Calculated properties

| Compound | Symmetry | Case | Functional | Shear modulus [GPa] | Young's modulus [GPa] |
|---|---|---|---|---|---|
| U2Cr | P6/mmm | - | r²SCAN | 158 | 349 |
| B7C10N3 | P-4m2 | - | r²SCAN | 360.8 | 815 |
| LiCaN | Pnma | - | r²SCAN | 43 | 109 |
| ThP2 | I4mm | - | r²SCAN | 52 | 128 |
| GdBeGe | P-6m2 | - | r²SCAN | 80 | 186 |
| pyrite-type copper disulfide | - | - | GGA-PBE | 32 | 84 |
| Gd2Fe6Be11 | R-3m | - | r²SCAN | 72 | 177 |
| ScMg5Au4 | R-3m | spin-restricted | r²SCAN | 31 | 82 |
| BaPd2GeP | P4/nmm | - | r²SCAN | 18.4 | 48.3 |
| lithium zinc thiophosphate | I-4 | - | r²SCAN | 16.9 | 43 |
| PrIrSi3 | I4mm | - | GGA-PBE | 65 | 166 |
| iridium diphosphide | P21/c | - | r2SCAN+rVV10 | 145 | 356 |
| NaCaBi | P63/mmc | - | r2SCAN+rVV10 | 16 | 42 |
| PdPtCuZn | P4/mmm | - | r²SCAN | 62 | 168 |
| MgZr5V4F30 | P-1 | - | r2SCAN+U | 16.6 | 27 |
| ScMgAl | Cmmm | - | r²SCAN | 37 | 93 |